Computed values

LDA run on Cd₃PbS₄ [Pm, no. 6], arsenic substitutional on sulfur (As_S) (next to 3 Cd), 1 in every 16 substituted (remark: doubtful) finished: total magnetization of the cell = 0.000 Bohr magnetons, largest on-site spin moment = 0.000 Bohr magnetons
HSE12 run on Au₂Ba(110) [I4₁/amd, no. 141], slab thickness = 9.4 Å (remark: doubtful) finished: electronic density of states near the Fermi level (within about 0.2 eV) = 0.286 states/eV per atom
r²SCAN run on Hf₃BSe₃(010) [P2₁/m, no. 11], slab thickness = 3.6 Å finished: specific surface energy = 1.26 J m⁻²
LDA run on hexagonal GaTe, tin substitutional on tellurium (Sn_Te), 1 in every 16 substituted (remark: doubtful: it includes the strain energy of another functional's geometry) finished: substitution energy E_sub = 1.74 eV